MgPbZnS3 (Imm2), at 4 GPa
functional: PBE0@PBE
calculated minimum vertical band gap: 2.830 eV

LaScO3 (C2/m), at 12 GPa
functional: PBE
longest O bond length in the first coordination shell: 2.547 Å
ΔV/V: -8.549 %